Simulation summary

PBEsol+DMFT predicts that ScNbP2 (R-3m) has a largest lasting moment of a d shell in the paramagnet of 0.138 μB, a largest instantaneous moment of a d shell of 1.744 μB and a mass enhancement of the quasiparticles of 1.092. PBEsol+DMFT gives tetragonal VTa5Pt2 (P-4m2) a largest lasting moment of a d shell in the paramagnet of 0.643 μB, a largest instantaneous moment of a d shell of 1.970 μB and a mass enhancement of the quasiparticles of 1.169. PBEsol+DMFT gives tetragonal PtNiAgAl3 (P4mm) (on the lattice of PtNiCuAl3) a largest lasting moment of a d shell in the paramagnet of 0.000 μB, a largest instantaneous moment of a d shell of 0.900 μB and a mass enhancement of the quasiparticles of 1.038. PBEsol+DMFT gives Cs2SrMnI4Br2 (I4/mmm) a largest lasting moment of a d shell in the paramagnet of 4.872 μB and a largest instantaneous moment of a d shell of 4.885 μB. PBEsol+DMFT predicts that Ti2S (P63/mmc) (on the lattice of Hf2S) has a largest lasting moment of a d shell in the paramagnet of 0.209 μB, a largest instantaneous moment of a d shell of 1.654 μB and a mass enhancement of the quasiparticles of 1.300. PBEsol+DMFT gives trigonal Hf2Ti2CN3 (P-3m1) a largest lasting moment of a d shell in the paramagnet of 0.073 μB, a largest instantaneous moment of a d shell of 1.407 μB and a mass enhancement of the quasiparticles of 1.090. PBEsol+DMFT predicts that tetragonal CaMnSn (P4/nmm) (on the lattice of CaRhSn) has a largest lasting moment of a d shell in the paramagnet of 3.566 μB and a largest instantaneous moment of a d shell of 3.691 μB. PBEsol+DMFT predicts that orthorhombic Fe3PtMn2 (Cmmm) (on the lattice of Fe3PtPd2) has a largest lasting moment of a d shell in the paramagnet of 3.303 μB and a largest instantaneous moment of a d shell of 3.543 μB. PBEsol+DMFT gives cubic Rh3Ir (Pm-3m) (-3% uniaxial strain along [001]) a largest lasting moment of a d shell in the paramagnet of 0.123 μB, a largest instantaneous moment of a d shell of 1.307 μB and a mass enhancement of the quasiparticles of 1.149. PBEsol+DMFT predicts that Pd2Si (I4/mmm) has a largest lasting moment of a d shell in the paramagnet of 0.022 μB, a largest instantaneous moment of a d shell of 0.757 μB and a mass enhancement of the quasiparticles of 1.021. PBEsol+DMFT gives tetragonal TiRhNi2 (I4/mmm) (at 4.5 GPa) a largest lasting moment of a d shell in the paramagnet of 0.177 μB, a largest instantaneous moment of a d shell of 1.592 μB and a mass enhancement of the quasiparticles of 1.546. PBEsol+DMFT gives trigonal Ti6O (P-31m) (-2% biaxial strain in the (11-20) plane) a largest lasting moment of a d shell in the paramagnet of 0.125 μB, a largest instantaneous moment of a d shell of 1.651 μB and a mass enhancement of the quasiparticles of 1.233. PBEsol+DMFT gives monoclinic VAu4 (C2/m) a largest lasting moment of a d shell in the paramagnet of 2.630 μB and a largest instantaneous moment of a d shell of 3.002 μB. PBEsol+DMFT predicts that hexagonal ScRhSi (P-62m) has a largest lasting moment of a d shell in the paramagnet of 0.021 μB, a largest instantaneous moment of a d shell of 1.200 μB and a mass enhancement of the quasiparticles of 1.045. PBEsol+DMFT predicts that rhombohedral BaNiSn2 (R-3m) has a largest lasting moment of a d shell in the paramagnet of 0.037 μB, a largest instantaneous moment of a d shell of 0.925 μB and a mass enhancement of the quasiparticles of 1.095. PBEsol+DMFT predicts that MnFe2Ni3 (P4/mmm) has a largest lasting moment of a d shell in the paramagnet of 3.472 μB and a largest instantaneous moment of a d shell of 3.641 μB. PBEsol+DMFT predicts that orthorhombic LiNi2P2 (Fmmm) has a largest lasting moment of a d shell in the paramagnet of 0.064 μB, a largest instantaneous moment of a d shell of 0.988 μB and a mass enhancement of the quasiparticles of 1.214. PBEsol+DMFT predicts that cubic ZrNi4Ga (F-43m) has a largest lasting moment of a d shell in the paramagnet of 0.081 μB, a largest instantaneous moment of a d shell of 1.025 μB and a mass enhancement of the quasiparticles of 1.399. PBEsol+DMFT predicts that tetragonal Hf3FeRh2 (P4/mmm) has a largest lasting moment of a d shell in the paramagnet of 0.723 μB, a largest instantaneous moment of a d shell of 1.800 μB and a mass enhancement of the quasiparticles of 1.562. PBEsol+DMFT gives orthorhombic TaNb2MoP4 (Pmm2) a largest lasting moment of a d shell in the paramagnet of 0.039 μB, a largest instantaneous moment of a d shell of 1.733 μB and a mass enhancement of the quasiparticles of 1.075. PBEsol+DMFT predicts that Hf2ZrTiN2 (Amm2) has a largest lasting moment of a d shell in the paramagnet of 0.078 μB, a largest instantaneous moment of a d shell of 1.492 μB and a mass enhancement of the quasiparticles of 1.051. PBEsol+DMFT gives tetragonal TaNi (P4/mmm) a largest lasting moment of a d shell in the paramagnet of 0.087 μB, a largest instantaneous moment of a d shell of 1.058 μB and a mass enhancement of the quasiparticles of 1.163. PBEsol+DMFT gives L12 Fe3Ga (Pm-3m) (+1% biaxial strain in the (001) plane) a largest lasting moment of a d shell in the paramagnet of 1.880 μB and a largest instantaneous moment of a d shell of 2.371 μB. PBEsol+DMFT predicts that cubic CrMn2Ga (Fm-3m) (remark: doubtful: the result may owe much to the strain of another method's geometry) has a largest lasting moment of a d shell in the paramagnet of 4.114 μB and a largest instantaneous moment of a d shell of 4.247 μB. PBEsol+DMFT predicts that cubic Ta2WRu (Fm-3m) has a largest lasting moment of a d shell in the paramagnet of 0.066 μB, a largest instantaneous moment of a d shell of 1.505 μB and a mass enhancement of the quasiparticles of 1.035. PBEsol+DMFT predicts that cubic NbCoNiAl (F-43m) (at 3 GPa) has a largest lasting moment of a d shell in the paramagnet of 0.451 μB, a largest instantaneous moment of a d shell of 1.719 μB and a mass enhancement of the quasiparticles of 1.537. PBEsol+DMFT predicts that orthorhombic TaVGa (Imma) has a largest lasting moment of a d shell in the paramagnet of 0.211 μB, a largest instantaneous moment of a d shell of 1.866 μB and a mass enhancement of the quasiparticles of 1.164. PBEsol+DMFT gives tetragonal YV2Ga2 (I4/mmm) a largest lasting moment of a d shell in the paramagnet of 0.638 μB, a largest instantaneous moment of a d shell of 2.042 μB and a mass enhancement of the quasiparticles of 1.568. PBEsol+DMFT gives tetragonal Sc2NiZn (P4/mmm) a largest lasting moment of a d shell in the paramagnet of 0.072 μB, a largest instantaneous moment of a d shell of 1.021 μB and a mass enhancement of the quasiparticles of 1.085. PBEsol+DMFT predicts that trigonal Fe5In (P-3m1) has a largest lasting moment of a d shell in the paramagnet of 2.316 μB and a largest instantaneous moment of a d shell of 2.617 μB. PBEsol+DMFT gives CsCl-type RhIn (Pm-3m) (-2% biaxial strain in the (001) plane) a largest lasting moment of a d shell in the paramagnet of 0.038 μB, a largest instantaneous moment of a d shell of 1.139 μB and a mass enhancement of the quasiparticles of 1.113. PBEsol+DMFT gives tetragonal MoIr (P4/mmm) (on the lattice of VIr) a largest lasting moment of a d shell in the paramagnet of 0.044 μB, a largest instantaneous moment of a d shell of 1.736 μB and a mass enhancement of the quasiparticles of 1.073.